Simulation summary

With r2SCAN with semicore states, we obtain for an In atom (bonded to 5 O at 2.04 to 2.15 Å) in a-InZnO (In:Zn = 2:1) (sample 8, generated by quenching, no defect introduced) (remark: such values missed their lab check, which had only other elements; a learned potential made the glass) a ¹¹⁵In quadrupolar coupling constant C_Q of 262 MHz.

With ωB97X-D3(BJ), we obtain for the gas-phase reaction Hf(MeCp)2(CH3)2 + HOSiH2OSiH2OH → Hf(OSiH2OSiH2OH)(MeCp)2(CH3) + CH4 (path: direct proton transfer from the second OH; second reactant: a molecular model of a pair of neighbouring silanols; surface modeled: silica) a ΔSTS (298 K, 1 bar, singlet, step 2 of 2, vs. separated reactants) of -210.7 J/(mol K) and a change in zero-point energy from the free reactants to the transition state of step 2 of 2 on the singlet surface of 3.9 kJ mol⁻¹.

Calculations on As on Ga's site next to B on Ga's site in zinc-blende GaAs (F-43m) (charge +2, Cs symmetry) with PBEsol at r2SCAN's lattice yield an average B–As bond length (4 bonds of the defect B, 64-site supercell, single k-point) of 2.165 angstrom.

Calculations on the etch step Br2(g) → Br (on a further Ge) + Br (on a further Ge), with the surface's Ge-Ge and Ge-Ge parted, and Ge-H formed (the first reaction of Br2 near the Ge-Ge back bond of (*Ge)GeBr3) on Ge(111), with one H on each top Ge atom (1.25 nm² cell) with HSE06-D3(BJ)//r2SCAN+rVV10 (remark: not checked against measurements) yield an adsorption energy ΔE_ads of the unreacted species (more negative = more strongly bound) of -0.48 eV and an E_rxn (product minus isolated reactants) of -0.28 eV.

With r²SCAN, we obtain for an H atom (neighbours Zn at 1.63 Å (which has 3 O), Ga at 1.76 Å (4 O); nearest O at 2.32 and 2.57 Å) at an O vacancy holding two H (charge +2; as one H on metal and a hydroxyl; the missing O was bonded to 2 Ga and 2 Zn; nearest metals Ga at 1.9 Å, Zn at 1.9 Å, Ga at 2.4 Å, Zn at 2.5 Å and Zn at 3.3 Å) in a-GaZnO (Ga:Zn = 2:1) (remark: such values missed their lab check, which had only other elements; a learned potential made the glass) a ²H quadrupolar coupling constant (C_Q) of 0.076 MHz and a quadrupolar asymmetry of 0.24.

With HSE06, we obtain for a Rh_{Ge} center in rutile GeO2 (charge +1, spin 1, about D2h symmetry, nucleus: Ge with 6 O at 1.87 to 1.95 Å, 3.47 Å from the atom with the most spin, mean of 4 alike) a ⁷³Ge quadrupolar coupling constant of 19.5 MHz, a η_EFG of 0.86, a spin density integrated over the atom's Voronoi cell of -0.002 electrons, an integrated s spin density inside the atomic PAW sphere of -0.001 electrons and an integrated p spin density inside the atomic PAW sphere of -0.002 electrons.

Calculations on the reaction Si-H* + SiH3Me → Si-SiH2Me* + H2 (ligand exchange on a hydrogen-ended surface) on H-saturated Si(100)-2×1 (two H per dimer, one on each Si) (cell area 1.18 nm²) with transition-state theory on HSE06-D3(BJ)//r2SCAN+rVV10 (remark: not checked against measurements; a lower path may exist) yield a lg(k/s⁻¹) for passage over the barrier from the adsorbed state at 300 °C of -9.0 and a lg(k/s⁻¹) for passage over the barrier from the adsorbed state at 400 °C of -6.0.

Calculations on Si3H8/Mo3Si(110) (Si termination, N(CH3)2 precoverage 3.7 nm⁻²) (supercell area of 1.35 nm²) with optB88-vdW//rev-vdW-DF2 (remark: the same calculation in rev-vdW-DF2 missed its lab check on clean surfaces; the layer rearranges into a higher form than its reference, and a lower one may exist; an adsorbate has partly split; the search may have missed a lower arrangement of the layer) yield an Ead (negative = bound) of -1.48 eV.

Calculations on MoOCl4* → MoCl4* + O* on Mo(321) precovered with 7.2 Cl/nm² (supercell area of 1.11 nm²) with r2SCAN+rVV10//rev-vdW-DF2 (remark: the same calculation in rev-vdW-DF2 missed its lab check on clean surfaces' barriers; the layer rearranges into a higher form than its reference, and a lower one may exist; an adsorbed state may be short-lived; it may split as it lands; further bonds break past the saddle) yield an activation energy of the reverse reaction from the separately adsorbed products of 1.62 eV.

Calculations on a N_{O} center in rutile O2Sn (P42/mnm) (spin state with total moment 1 μB for defect charge +4 and 2 μB for defect charge +3, metastable form of the defect at charge +4) with HSE06 (remark: it has rearranged away from the named sites; the same atoms are lower as another defect; one charge is never the lowest (negative U); an unsure charge correction; one vibration describes it poorly; from an extrapolated curve; such barriers missed their lab check, and real ones can be far lower) yield a classical e⁻ capture barrier (CCD curve crossing, q_initial = +4) of 0.52 eV, an electron capture barrier from Marcus theory (initial charge state +4) of 0.11 eV and a Marcus barrier height for hole trapping at the defect with charge +3 of 0.40 eV.

With r2SCAN+rVV10//rev-vdW-DF2, we obtain for the splitting of surface-bound ZnI into adsorbed zinc and iodine atoms on Cu(111) (remark: this method puts whole depositions too far uphill; an adsorbate has partly split) a ΔE_rxn (species adsorbed separately) of -0.13 eV.

With r2SCAN on HSE06 geometries, we obtain for a Pt_{Ti} center in rutile (O2Ti) (charge +2, spin 1, about C1 symmetry, nucleus: O with 3 Ti at 1.91 to 2.00 Å, 2.76 Å from the atom with the most spin) (remark: in a test radical the isotropic part was over 25% off the all-electron value) a ¹⁷O isotropic hyperfine coupling constant of -3.01 MHz and a ¹⁷O dipolar hyperfine coupling T (A∥ = a_iso + 2T) of -1.50 MHz.

Calculations on N on O's site next to Sc on Hf's site in HfZrO4 (Pc) (polar orthorhombic phase, Hf and Zr in alternate (001) planes, charge +1, spin 1/2, on the O site with 2 Hf and 1 Zr at a mean 2.11 Å, about C1 symmetry, nucleus: Sc with 6 O at 2.00 to 2.27 Å and 1 N at 2.08 Å, part of the defect, 2.08 Å from the atom with the most spin) with DD-PBE0 on HSE06 geometries (remark: not checked against measurements) yield a nuclear quadrupole coupling constant of ⁴⁵Sc of 24.4 MHz.

Calculations on the C_{O}–Ge_{Al} center in α-Al2O3 (R-3c) (charge 0, spin 1/2, about C1 symmetry, nucleus: Ge with 1 C at 1.83 Å and 5 O at 1.88 to 2.09 Å, part of the defect, 1.83 Å from the atom with the most spin) with HSE06 (remark: the isotropic part lacks core polarization) yield a ⁷³Ge principal hyperfine coupling constant of smallest magnitude of 25.0 MHz, a germanium-73 hyperfine tensor eigenvalue with the middle absolute value of 28.1 MHz and a germanium-73 hyperfine interaction along the principal axis of strongest coupling of 28.5 MHz.

With r²SCAN, we obtain for Ru substituting for Al at the coincidence interface of Al-terminated θ-CuAl2(001) with Ti(0001) (one impurity atom per 1.08 nm², near-coincidence match of 3:15 surface cells, in-plane rotation 15°, misfit accommodated by straining the titanium 0.1% and -3.6%) (remark: not checked against measurements; an idealized interface, with no sites tried inside the Ti; the partner has distorted; the host has moments that may be an artifact; the interface was relaxed in a higher electronic state; the conductor would break within itself first; the fracture surfaces are metastable) a free-surface segregation energy from a substitutional site in bulk CuAl2, solute on the Ti fracture surface (negative if bound) of 0.08 eV.

Calculations on a shorted capacitor of polar (Pca21) Hf0.5Zr0.5O2 (001) between Si-ended CoSi2(001) electrodes (8 cation planes thick, ordered alloy, fluorite-type CoSi2 strained to fit the film, abrupt single-domain model, polarization counted from cubic fluorite, with 1/2 O removed and 1/2 F added for each outermost cation at its top interface, polarized toward the top interface) with r2SCAN+rVV10 (remark: not checked against measurements; the electrode is strained by up to 5.1%) yield an out-of-plane internal field E_int in the film (positive if parallel to the polarization) of 1.4 MV/cm.

With a mean-field microkinetic model on optB88-vdW//rev-vdW-DF2 (worse than guessing on published processes), we obtain for MoCl4/SiH3CH3 thermal ALD of Mo5Si3 (MoCl4 dosed first) on Si-terminated Mo5Si3(110) (doses: 10 Pa for 2 s then 100 Pa for 10 s, with 5 s purges) (remark: this model missed its lab check; some by-products' volatility is assumed; saturation is unsure, as dense layers rebuild the surface; no growth of Mo5Si3, with solid C favoured; that may be false, as this functional puts deposition too far uphill) a net Mo atom uptake per ALD cycle at 400 °C of 0.00 atoms/nm² and a net Si atom uptake per ALD cycle at 400 °C of 0.00 atoms/nm².

Calculations on one Y atom on a free-standing octahedral (1T) HfSe2 monolayer missing one Se atom from the upper face and a nearest Se atom from the lower face (adatom at its adsorption site, supercell with 46 sheet atoms) with r2SCAN+rVV10 (remark: the spin state depends on the k-mesh) yield a HOMO level, with the atom-side vacuum level as zero of -4.29 eV and a LUMO energy referenced to vacuum at the atom-bearing face of -4.15 eV.

With HSE06-D3(BJ)//r2SCAN+rVV10 with a CCSD(T) cluster correction, we obtain for the etch step (*O)3SiF + H2O(g) → (*O)2SiF(OH) + *OH (H2O breaking the Si-O back bond; biaxially strained by +2%) on α-cristobalite SiO2(101) surface with 4.9 single silanols/nm² (cell area 1.70 nm²) (remark: r2SCAN+rVV10 missed its lab check on barriers; a higher saddle may lie on the way) an intrinsic activation barrier (referenced to the adsorbed reactants) of 1.89 eV, a transition-state energy relative to the separated reactants of 1.22 eV and a reverse barrier of 0.82 eV.

Calculations on a Ti atom (bonded to 1 H at 1.81 Å, 1 C at 2.16 Å and 3 Al at 2.67 to 2.83 Å; bonded to the added H; in the electrode's outer plane) at H on O's site (1.6 Å into the monoclinic HfO2(001) from the electrode's outer plane) in a stack of monoclinic HfO2(001) film with Ti3AlC(001) top and bottom electrodes with r2SCAN ΔSCF (remark: atoms' shifts narrowly missed their lab check; one small model of the interface; the stack's own moments are left out) yield a Fermi-level-referenced Ti 2p3/2 binding energy (calibrated with one measured line) of 454.41 eV and a Ti 2p CLS vs. the average BE in the defect-free electrode interior of 0.24 eV.

Calculations on Al2Pt (Fm-3m) (fluorite structure, uniaxial tension along [210], all other stress components relaxed) with PBEsol (remark: the same calculation in r2SCAN missed its lab check; in r2SCAN an instability sets in before the peak) yield an ideal tensile strength (first maximum of the true stress) of 26.5 GPa.

Calculations on the band of the O-H stretch of hydrogen-bonded OH bonded to two Zr (one mode per cell) at the reacting site after the step O-H* + HfCl4 → O-HfCl3* + HCl on hydroxylated monoclinic ZrO2(-111) slab carrying 4.5 bridging OH groups per square nanometer (1.3 nm² surface cell) with PBEsol (remark: the product may have lower forms) yield a mean internuclear distance r of the bonds taking part in the stretch of 0.983 angstrom.

With PBEsol ΔSCF on HSE06 geometries, we obtain for a Si atom (bonded to 4 O at 1.58 to 1.80 Å; 3.1 Å from the defect's centre; 3.8 Å into the amorphous SiO2 from the interface) at an O vacancy (charge +2; 2.0 Å into the amorphous SiO2 from the interface) in a stack of m-HfO2(001) on a-SiO2 (remark: atoms' shifts narrowly missed their lab check; one small model of the interface; atoms move off their sites; the frozen core made Si's shifts 12% too large in test molecules) a Si 2p core-level shift with respect to the mean binding energy in the interior of a-SiO2 without the defect of 1.41 eV, a Si 2p ΔBE (initial-state part, ref. mean BE inside a-SiO2 without the defect) of 1.60 eV and a Si 2p CLS, screening part (ref. mean line inside defect-free a-SiO2) of -0.19 eV.

Calculations on the Ti_{Hf}–V_{O} center in polar orthorhombic HfO2 (Pca21) (charge +1, spin 1/2, on the O site with 4 Hf at a mean 2.18 Å, about C1 symmetry, nucleus: Hf with 7 O at 2.09 to 2.24 Å, 3.69 Å from the atom with the most spin) with HSE06 (remark: hardly checked against measurements for such a metal; the electron may be partly the host's own; the isotropic part lacks core polarization) yield a ¹⁷⁷Hf HFC principal value Aii (lowest in magnitude) of 6.84 MHz, an intermediate-magnitude principal value of the ¹⁷⁷Hf hyperfine tensor of 6.93 MHz and a largest-magnitude principal value of the ¹⁷⁷Hf hyperfine tensor of 8.01 MHz.

Calculations on a lone H ad-atom on Au(111) with transition-state theory on RPBE with r2SCAN+rVV10's prefactor (remark: the same calculation in r2SCAN+rVV10 missed its lab check on barriers; only a scale, as the barrier is under 3 kT) yield a single-path hopping rate in the most favorable direction at 25 °C of 1.9e+12 s⁻¹, a single-path hopping rate in the most favorable direction at 100 °C of 2.7e+12 s⁻¹, a single-path hopping rate in the most favorable direction at 250 °C of 4.1e+12 s⁻¹ and a single-path hopping rate in the most favorable direction at 400 °C of 5.1e+12 s⁻¹.

Calculations on the gas-phase ligand exchange NiCl2 + SiH2Cl2 → NiHCl + SiHCl3 with transition-state theory with Eckart tunneling on r2SCAN-D4//ωB97X-D3(BJ) (ωB97X-V for some structures) (remark: not checked against measurements) yield a log10 k at 100 °C (high-pressure limit, k in cm³ molecule⁻¹ s⁻¹) of -18.8, a log10 k at 200 °C (high-pressure limit, k in cm³ molecule⁻¹ s⁻¹) of -17.7, a log10 k at 300 °C (high-pressure limit, k in cm³ molecule⁻¹ s⁻¹) of -17.0 and a log10 k at 400 °C (high-pressure limit, k in cm³ molecule⁻¹ s⁻¹) of -16.5.

Calculations on BeTe (F-43m) (tensile loading in the [100] direction, uniaxial stress state) with RPBE (remark: not checked against measurements; in r2SCAN an instability sets in before the peak) yield an engineering strain corresponding to the ideal tensile strength of 45 %.

With detailed balance with unit sticking on optB88-vdW//rev-vdW-DF2, we obtain for F(ads) on Rh(100) (remark: the same calculation in rev-vdW-DF2 missed its lab check on binding energies) a base-10 logarithm of the desorption rate constant in s⁻¹ at 200 °C of -27.9, a base-10 logarithm of the desorption rate constant in s⁻¹ at 300 °C of -20.5 and a base-10 logarithm of the desorption rate constant in s⁻¹ at 400 °C of -15.3.

With r2SCAN+rVV10//rev-vdW-DF2, we obtain for the sublimation In2(C2H6NO)2(Et)4(s) → In2(C2H6NO)2(Et)4(g) (C2H6NO has SMILES NCC[O-]) (molecular solid, P21/c, 2 f.u. per primitive cell, assumed isostructural with the aluminum analogue) (remark: the same calculation in rev-vdW-DF2 missed its lab check on differences between like compounds) a ΔE_sub (static, no vibrations) of 133.2 kJ mol⁻¹ and a Δ_subH at 298 K of 129.5 kJ mol⁻¹.

Calculations on diffusion of the interstitial O along the (211) twin boundary in C11b MoSi2 with r²SCAN (remark: not checked against measurements) yield an Em along [1-20] of 1.11 eV, an Em along [21-5] of 1.11 eV, a minimum migration barrier over directions, relative to the bulk value of 0.25 eV and a migration barrier in the easiest direction minus the bulk's, plus the segregation energy of -1.90 eV.

With r2SCAN on HSE06 geometries, we obtain for the N_{O}–Ga_{i} center in beta-Ga2O3 (charge +1, spin 1/2, on the O site with 3 Ga at a mean 1.87 Å, about Cs symmetry, nucleus: O with 3 Ga at 1.83 to 1.85 Å, 1.85 Å from the atom with the most spin) (remark: this charge is never the stable one; in a test radical the isotropic part was over 25% off the all-electron value) a ¹⁷O isotropic hyperfine coupling constant of -96.2 MHz and a ¹⁷O dipolar hyperfine coupling T (A∥ = a_iso + 2T) of -8.31 MHz.

With RPBE//r2SCAN+rVV10, we obtain for the reaction O-H* + InCl3 → O-InCl2* + HCl (first ligand exchange) on hydroxylated wurtzite ZnO(0001), with 5.6 bridging OH per nm² (cell area 1.08 nm²) (remark: not checked against measurements; includes a rearrangement of the surface; the polar slab has an unscreened field) a binding energy of the reactant to the surface (negative if bound) of -1.72 eV.